Calculated properties

With GGA-PBEsol, we obtain for an ordered alloy formed by replacing 1 out of every 16 Mo atoms with Pd in Mo (space group Im3̄m) (neutral Mo15Pd cell of symmetry Pm-3m, in tension along [100], other stresses relaxed) a true tensile stress (at 12.5% tensile strain) of 21.6 GPa and a true tensile stress (at 15% tensile strain) of 19.9 GPa.
With r²SCAN, we obtain for MgF2 (space group P42/mnm) (rutile-type structure, in tension along [110], other stresses relaxed) a true tensile stress (at 1% tensile strain) of 2.01 GPa, a true tensile stress (at 2.5% tensile strain) of 4.76 GPa, a true tensile stress (at 5% tensile strain) of 8.66 GPa and a true tensile stress (at 7.5% tensile strain) of 11.7 GPa.
With RPBE, we obtain for Co (space group Fm3̄m) (in tension along [100], other stresses relaxed) (remark: past the first instability in PBEsol) a true tensile stress (at 15% tensile strain) of 22.7 GPa, a true tensile stress (at 17.5% tensile strain) of 25.7 GPa, a true tensile stress (at 20% tensile strain) of 27.9 GPa, a true tensile stress (at 22.5% tensile strain) of 29.2 GPa, a true tensile stress (at 25% tensile strain) of 30.6 GPa and a true tensile stress (at 27.5% tensile strain) of 31.6 GPa.
With RPBE, we obtain for HfN (space group Fm3̄m) (in tension along [110], other stresses relaxed) (remark: past the first instability in r2SCAN) a true tensile stress (at 20% tensile strain) of 38.9 GPa, a true tensile stress (at 22.5% tensile strain) of 40.4 GPa, a true tensile stress (at 25% tensile strain) of 40.7 GPa, a true tensile stress (at 27.5% tensile strain) of 40.9 GPa, a true tensile stress (at 30% tensile strain) of 41.1 GPa and a true tensile stress (at 32.5% tensile strain) of 41.1 GPa.
With RPBE, we obtain for IrAl₃ (space group P6₃/mmc) (Na3As-type structure, in tension along [0001], other stresses relaxed) a true tensile stress (at 13.8% tensile strain) of 22.2 GPa, a true tensile stress (at 15% tensile strain) of 22.0 GPa, a true tensile stress (at 16.2% tensile strain) of 21.6 GPa and a true tensile stress (at 17.5% tensile strain) of 21.0 GPa.
Calculations on Ni2Al3 (space group P-3m1) (D513 structure, in tension along [2-1-10], other stresses relaxed) with r²SCAN yield a true tensile stress (at 1% tensile strain) of 2.34 GPa, a true tensile stress (at 2.5% tensile strain) of 5.73 GPa, a true tensile stress (at 5% tensile strain) of 11.0 GPa, a true tensile stress (at 7.5% tensile strain) of 15.6 GPa, a true tensile stress (at 10% tensile strain) of 19.4 GPa and a true tensile stress (at 12.5% tensile strain) of 22.4 GPa.
Calculations on In₂O₃ (space group Ia3̄) (bixbyite-type structure, in tension along [110], other stresses relaxed) with RPBE yield a true tensile stress (at 13.8% tensile strain) of 11.7 GPa, a true tensile stress (at 14.4% tensile strain) of 11.6 GPa and a true tensile stress (at 15% tensile strain) of 11.1 GPa.
Calculations on InN (space group P6₃mc) (wurtzite structure, in tension along [2-1-10], other stresses relaxed) with GGA-PBEsol yield a true tensile stress (at 15% tensile strain) of 17.5 GPa, a true tensile stress (at 17.5% tensile strain) of 19.0 GPa, a true tensile stress (at 18.2% tensile strain) of 19.0 GPa, a true tensile stress (at 18.9% tensile strain) of 19.1 GPa, a true tensile stress (at 20% tensile strain) of 19.0 GPa and a true tensile stress (at 21.2% tensile strain) of 18.4 GPa.
Calculations on Si₂N₂O (space group Cmc2₁) (sinoite structure, axes c < b < a, in tension along [001], other stresses relaxed) with GGA-PBEsol yield a true tensile stress (at 1% tensile strain) of 3.00 GPa, a true tensile stress (at 2.5% tensile strain) of 7.50 GPa, a true tensile stress (at 5% tensile strain) of 14.9 GPa, a true tensile stress (at 7.5% tensile strain) of 22.2 GPa, a true tensile stress (at 10% tensile strain) of 29.1 GPa and a true tensile stress (at 12.5% tensile strain) of 35.3 GPa.
With r²SCAN, we obtain for AlAs (space group F4̄3m) (in uniaxial strain normal to (100), lateral lattice held) a true tensile stress (at 36% tensile strain) of 24.8 GPa, a true tensile stress (at 39% tensile strain) of 24.7 GPa, a true tensile stress (at 42% tensile strain) of 24.4 GPa and a true tensile stress (at 45% tensile strain) of 23.8 GPa.
With GGA-PBEsol, we obtain for an ordered alloy formed by replacing 1 out of every 16 W atoms with V in W (space group Im3̄m) (neutral W15V cell of symmetry Pm-3m, in tension along [100], other stresses relaxed) a true tensile stress (at 15% tensile strain) of 30.4 GPa, a true tensile stress (at 17.5% tensile strain) of 30.3 GPa and a true tensile stress (at 20% tensile strain) of 27.8 GPa.
Calculations on SiC (space group P63mc) (6H polytype, in tension along [2-1-10], other stresses relaxed) with r²SCAN yield a true tensile stress (at 30% tensile strain) of 59.0 GPa, a true tensile stress (at 32.5% tensile strain) of 58.6 GPa, a true tensile stress (at 35% tensile strain) of 58.0 GPa and a true tensile stress (at 37.5% tensile strain) of 57.0 GPa.
Calculations on Ti₂AlC (space group P6₃/mmc) (MAX-phase structure, in tension along [0001], other stresses relaxed) with RPBE yield a true tensile stress (at 15% tensile strain) of 22.2 GPa, a true tensile stress (at 17.5% tensile strain) of 23.2 GPa, a true tensile stress (at 20% tensile strain) of 23.9 GPa, a true tensile stress (at 22.5% tensile strain) of 23.9 GPa, a true tensile stress (at 25% tensile strain) of 23.7 GPa and a true tensile stress (at 27.5% tensile strain) of 22.7 GPa.
With GGA-PBEsol, we obtain for an ordered alloy formed by replacing 1 out of every 8 In atoms with Y in InP (space group F4̄3m) (neutral In7YP8 cell of symmetry F-43m, in tension along [111], other stresses relaxed) a true tensile stress (at 1% tensile strain) of 0.82 GPa, a true tensile stress (at 2.5% tensile strain) of 2.09 GPa, a true tensile stress (at 5% tensile strain) of 4.20 GPa, a true tensile stress (at 7.5% tensile strain) of 6.25 GPa, a true tensile stress (at 10% tensile strain) of 8.09 GPa and a true tensile stress (at 12.5% tensile strain) of 9.62 GPa.
With RPBE, we obtain for Mo₃Al (space group Pm3̄n) (Cr3Si-type structure, in tension along [110], other stresses relaxed) a true tensile stress (at 15% tensile strain) of 25.8 GPa, a true tensile stress (at 17.5% tensile strain) of 27.2 GPa, a true tensile stress (at 20% tensile strain) of 27.8 GPa, a true tensile stress (at 22.5% tensile strain) of 28.0 GPa, a true tensile stress (at 25% tensile strain) of 27.6 GPa and a true tensile stress (at 27.5% tensile strain) of 27.0 GPa.
With r²SCAN, we obtain for Ru (space group Fm3̄m) (under a constant hydrostatic tension of 2 GPa, in tension along [100], other stresses relaxed, stress and strain counted from the hydrostatic state) a true tensile stress (at 1% tensile strain) of 3.30 GPa, a true tensile stress (at 2.5% tensile strain) of 8.00 GPa and a true tensile stress (at 5% tensile strain) of 16.2 GPa.